ordered Ta0.5Nb1.5Se (#12) by r²SCAN => formation energy -0.60 eV per atom
In2Cs3I7 (#139) by r²SCANh => formation energy -1.23 eV per atom
AlMoZr (#38) by r²SCAN => formation energy -0.37 eV per atom
Sm2Mo2C3 (C2/m) by r²SCAN => formation energy -0.37 eV per atom
PtBa2Te (#225) by r²SCAN => formation energy -1.29 eV per atom
WSi35C36 (#156) by r²SCAN => formation energy -0.23 eV per atom
SrTe3O8 (P42/m) by HSE06+D3 => formation energy -1.49 eV per atom
NiRhSi2 (Pmc21) by r²SCAN => formation energy -0.66 eV per atom
Pt6LaB2 (#166) by r²SCAN => formation energy -0.73 eV per atom
Ho4O4S3 (#38) by r²SCAN+rVV10 => formation energy -3.26 eV per atom
Ba3Lu4O9 (R3) by r²SCAN+rVV10 => formation energy -3.55 eV per atom
Nb3AgO8 (#14) by r²SCAN => formation energy -2.56 eV per atom